With LDA, we obtain for LiGaSSe [P3m1] (-2% biaxial strain in the (0001) plane) a mean atomic volume of 19 Å³ per atom.